DFT results

Calculations on the gas-phase dissociative ionization e⁻ + Ru(MeCp)(dmpd) → Ru(dmpd)⁺ + MeCp + 2 e⁻ (dmpd: 2,4-dimethylpentadienyl) with ωB97M-V//ωB97X-D3(BJ) (remark: not checked against measurements) yield a 0 K thermochemical threshold energy of 10.93 eV.

Calculations on (Al, W) co-doped monoclinic ZrO2 (P21/c) with 12.5% Al and 6.25% W on the cation sites (stress-free, Zr26Al4W2O64 SQS supercell, one configuration) with r2SCAN (remark: not checked against measurements) yield a shortest pseudocubic lattice parameter of 5.103 angstrom, a bpc (apc ≤ bpc ≤ cpc) of 5.112 angstrom and a longest edge of the pseudocubic cell of 5.355 angstrom.

Calculations on wurtzite GaN containing 8.33 at.% lutetium relative to total cations ((0001) film, -2% biaxial strain, one Ga44Lu4N48 SQS, single-domain) with r2SCAN (remark: the same calculation in r2SCAN+rVV10 missed its lab check) yield an effective piezoelectric coefficient d33,f of a clamped film along the film normal of 1.60 pm/V.

With HSE06 (partly with r2SCAN force constants) + T-matrix and Boltzmann transport, we obtain for Sb on Al's site in wurtzite AlN (P63mc) (charge -2, no free-carrier scattering, 1e20 defects/cm³) (remark: the same calculation in r2SCAN missed its lab check on dopants that give free carriers; the defect's scattering is probably a little low; from a small supercell, whose images affect the defect strongly) a κ_lat perpendicular to c at room temperature of 77.9 W/(m K) and a κph(300 K) along c of 86.7 W/(m K).

With scalar-relativistic CCSD(T), we obtain for the argon–iodine neutral-atom pair in isolation (lowest electronic state found, head-on collision, vs. center-of-mass energy) (remark: not checked against measurements) a closest-approach distance at 1 eV of 2.520 angstrom, a closest-approach distance at 3 eV of 2.201 angstrom, a closest-approach distance at 10 eV of 1.832 angstrom, a closest-approach distance at 30 eV of 1.494 angstrom, a closest-approach distance at 100 eV of 1.164 angstrom and a closest-approach distance at 300 eV of 0.864 angstrom.

With rev-vdW-DF2, we obtain for MoO(OH)(ads) → MoO(ads) + OH(ads) on Mo(111) (remark: this method missed its lab check; no saddle was found on the path) an energy barrier of the proposed pathway from the adsorbed reactant of 0.67 eV.

With rev-vdW-DF2, we obtain for a single phosphorus solute atom on a substitutional site 4.5 Å below the (0001) surface of titanium (remark: magnetic, but relaxed without spin) a height of the phosphorus atom over the uppermost atoms of the pristine surface of -4.54 angstrom, an off-center displacement of P of 0.01 angstrom, a P–Ti nearest-neighbour distance of 2.73 angstrom, a P Bader charge of -1.78 e and a maximum displacement of the host atoms of 0.28 angstrom.

With r2SCAN, we obtain for the N_i-N_Si complex in c-silicon (charge state 0) (remark: such values missed their lab check; one k-point can split like atoms by about 0.3 eV; the frozen core may make Si's shifts 10 to 20% too large) a Si 2p binding energy shift relative to defect-free bulk in the initial-state approximation (single atom 0.7 Å from the defect centre) of 1.21 eV, a ΔEB(Si 2p) relative to the perfect crystal (initial state, mean of 2 atoms 2.6 Å from the defect centre) of 0.86 eV, a ΔEB(Si 2p) relative to the perfect crystal (initial state, mean of 2 atoms 2.9 Å from the defect centre) of 0.60 eV, a ΔEB(Si 2p) relative to the perfect crystal (initial state, mean of 2 atoms 3.0 Å from the defect centre) of 0.12 eV, a ΔEB(Si 2p) relative to the perfect crystal (initial state, mean of 2 atoms 3.7 Å from the defect centre) of 0.24 eV and a ΔEB(Si 2p) relative to the perfect crystal (initial state, mean of 2 atoms 3.8 Å from the defect centre) of -0.11 eV.

With RPBE, we obtain for Mg at the coincidence interface of Mo(110) with Ti-terminated TiN(111) (one solute atom per 0.98 nm², matched at 14:13 surface cells, rotated by 0.8°, TiN strained by 0.2% and -2.7%) (remark: not checked against measurements; an idealized interface, with no sites tried inside the TiN) an E_seg at the most favorable segregation site, relative to a substitutional site in bulk Mo (negative if bound) of -0.02 eV.

With r2SCAN, we obtain for Ga_i in monoclinic InGaZnO4 (IGZO) (P2/m, No. 10) (cation-ordered structure, total magnetic moment 1 μB for q = +2 and 0 μB for q = +1, metastable configuration at q = +1) (remark: one charge is never the lowest (negative U); the same atoms are lower as another defect; such values missed their lab check) a relaxation energy in charge state +2, from the equilibrium geometry of charge state +1 of 0.64 eV, a Huang–Rhys factor S for relaxation in charge state +2 from the geometry of charge state +1 of 15, an effective vibrational quantum ħΩ at charge +2 along the generalized coordinate Q between charge states +2 and +1 of 32 meV, an effective vibrational quantum ħΩ at charge +1 along the generalized coordinate Q between charge states +2 and +1 of 29 meV and an emission FWHM at 0 K for hole capture in charge state +1 of 0.46 eV.

Calculations on orthorhombic Cu2Lu (Imma, No. 74) (r2SCAN-optimized geometry with lattice parameters a < b < c) with r2SCAN yield a ballistic-limit conductance per cross-sectional area, current crossing the (001) plane of 0.539 ×10¹⁵ S/m², a ballistic-limit conductance per cross-sectional area, current crossing the (100) plane of 0.776 ×10¹⁵ S/m², a ballistic-limit conductance per cross-sectional area, current crossing the (010) plane of 0.536 ×10¹⁵ S/m², a ballistic-limit conductance per cross-sectional area, current crossing the (110) plane of 0.764 ×10¹⁵ S/m², a ballistic-limit conductance per cross-sectional area, current crossing the (101) plane of 0.727 ×10¹⁵ S/m² and a ballistic-limit conductance per cross-sectional area, current crossing the (011) plane of 0.541 ×10¹⁵ S/m².

Calculations on the ligand redistribution NbF5(g) + Al(CH3)3(g) → Nb(CH3)F4(g) + Al(CH3)2F(g) with transition-state theory with Eckart tunneling on PW6B95-D3(BJ)//ωB97X-D3(BJ) (remark: not checked against measurements; in ωB97M-V at 300 °C it's limited by collisions, so only an upper bound; overstated, as the saddle lies below the reactants) yield a log₁₀ of the second-order rate constant (cm³ molecule⁻¹ s⁻¹) in the infinite-pressure limit at 100 °C of -9.5, a log₁₀ of the second-order rate constant (cm³ molecule⁻¹ s⁻¹) in the infinite-pressure limit at 200 °C of -9.5, a log₁₀ of the second-order rate constant (cm³ molecule⁻¹ s⁻¹) in the infinite-pressure limit at 300 °C of -9.4 and a log₁₀ of the second-order rate constant (cm³ molecule⁻¹ s⁻¹) in the infinite-pressure limit at 400 °C of -9.4.

Calculations on gaseous Zn(SiHCl2)(C2H5) with ωB97X-D3(BJ) yield a magnitude of the dipole moment of 2.64 D.

With PBEsol on HSE06 geometries, we obtain for the O_i-N_C complex in 4H-silicon carbide (4H polytype, charge 0, spin 1/2, on the quasi-cubic site of C, about Cs symmetry, nucleus: Si with 4 C at 1.88 to 1.89 Å, 2.71 Å from the atom with the most spin, mean of 2 alike) (remark: this charge is never the stable one; the isotropic part lacks core polarization) a ²⁹Si a_iso of -21.2 MHz and a ²⁹Si dipolar hyperfine coupling T (A∥ = a_iso + 2T) of -0.90 MHz.

With r2SCAN on r2SCAN+rVV10 geometries, we obtain for a slab model of the tetragonal HfO2 (101) surface (P42/nmc, free-standing, 5 cation layers) (indices w.r.t. 3.6×3.6×5.2 Å cell, 2×1 in-plane repeat, clean) (remark: not checked against measurements) an E_surf (mean of both faces) of 1.31 J/m², an energy with respect to the bulk monoclinic (P21/c) phase of 514.5 meV per cation, a ΔE_bulk of the parent phase relative to the m-phase (P21/c) of 147.5 meV per cation and a vacuum-level difference ΔE_vac between the two sides (absolute value) of 0.00 eV.

Calculations on the (30-31) twin boundary of MoP with the WC structure with r2SCAN (remark: not checked against measurements) yield a GBE of 1.499 J/m² and an excess volume divided by interface area, δV of 0.30 angstrom.

With HSE06, we obtain for C_O in magnesium aluminum oxide spinel (remark: the host's gap may be too narrow) a transition level ε(4+/3+) measured from the VBM of 2.13 eV, a transition level ε(4+/3+) measured down from the CBM of 5.05 eV, a transition level ε(1+/0) measured from the VBM of 2.95 eV, a transition level ε(1+/0) measured down from the CBM of 4.23 eV, a transition level ε(0/1-) measured from the VBM of 4.08 eV and a transition level ε(0/1-) measured down from the CBM of 3.10 eV.

With transition-state theory on rev-vdW-DF2//r2SCAN+rVV10 (no better than guessing on published processes), we obtain for the initial uptake of tetrakis(dimethylamido)molybdenum after the inhibitor (dimethylamino)trimethylsilane (100 Pa; a full layer wherever it stays) on bare TiN(100) versus amorphous SiO2 with 4.1 OH per nm² (precursor at 10 Pa) (remark: this method missed its lab check on sticking probabilities; first steps on ideal surfaces, not a film's selectivity; one patch of a glass that a learned potential made; the slab has a lower form; this approach missed its lab check on selectivity; uptake on SiO2 is rough; uptake on TiN(100) may be too high) a decades of uptake selectivity, TiN(100) over SiO2, at 150 °C of 37.4 and a decades of uptake selectivity, TiN(100) over SiO2, at 250 °C of 31.9.

Calculations on orthorhombic La3Sn4 (Cmcm, No. 63) (r2SCAN-optimized geometry with lattice parameters a < b < c) with r2SCAN + Boltzmann transport with a constant relaxation time (remark: this method missed its lab check on Hall coefficients for a constant mean free path) yield a weak-field ordinary Hall coefficient at 295 K with the magnetic field along the a axis of 13.4 ×10⁻¹⁰ m³/C, an ordinary Hall coefficient R0 at 295 K in a weak field parallel to b (negative for electron-like carriers) of 16.1 ×10⁻¹⁰ m³/C, a low-field ordinary RH (295 K, H ∥ c) of 19.0 ×10⁻¹⁰ m³/C and a directionally averaged low-field Hall coefficient R0 at T = 295 K of 16.2 ×10⁻¹⁰ m³/C.

Calculations on a three-coordinated Si dangling-bond site (all three neighbours O) near the interface of SiO2 on a Si(001) substrate, interface model 4 (3.3 Å into the amorphous SiO2 from interface 1, total charge 0, reaction: Si• + H2 → Si-H + H) with HISS (remark: one path at one site in one model; the products have a lower arrangement; the same calculation in HSE06 missed its lab check) yield a barrier height for the reverse reaction of 0.33 eV and an energy change of the reaction (products minus reactants) of 0.19 eV.

With ωB97M-V/SMD//B3LYP-D4, we obtain for the aqueous cleavage of the Si-O bond of Si(CH3)3-OSi(CH3)2(OSi(CH3)3) by acid hydrolysis with H3O⁺ (3 further explicit waters, etchant at 1 mol/L, direct path with no adduct) (remark: this method missed its lab check; probably too high, as the hydronium must stay beside the bond) a gas-phase electronic component of the free-energy barrier at 25 °C of -25.3 kJ mol⁻¹, a continuum solvation term of the activation Gibbs energy ΔG‡ at 25 °C of 53.1 kJ mol⁻¹, a zero-point correction to the Gibbs free energy barrier at 25 °C of 6.8 kJ mol⁻¹, a thermal enthalpy term in the activation free energy at 25 °C of 3.2 kJ mol⁻¹ and a contribution of the entropy of activation to ΔG‡ at 25 °C (−TΔS‡) of 46.3 kJ mol⁻¹.

With optB88-vdW//rev-vdW-DF2, we obtain for CO2(ads) on O-precovered Ir(111) with an O areal density of 9.7 × 10^14 cm⁻² (supercell area of 1.03 nm²) (remark: the same calculation in rev-vdW-DF2 missed its lab check on clean surfaces; the search may have missed a lower arrangement of the layer) an Ead (negative = bound) of -0.29 eV and a ΔE_ads relative to the clean surface (positive = weaker adsorption) of -0.07 eV.

Calculations on B_i in wurtzite beryllia (P6_3mc, No. 186) with HSE06 (remark: the guest may have taken a host atom's site) yield a d_min(B–O), q = +3 of 1.45 angstrom.

With HSE06, we obtain for near-interfacial V_O in an amorphous Al2O3/In3GaZn2O8 bilayer, both layers amorphous (1.4 Å from interface 2 in a-Al2O3, coordinated by 3 Al) (remark: one site in one model; a nearby site is lower; a lower state of another sort isn't counted; includes a wider rearrangement of the stack; not converged with the cell's size; a lower structure may be missing; this method missed its lab check) a disproportionation energy U_eff for 2 D^q → D^(q+1) + D^(q−1), q = +1 of -1.33 eV.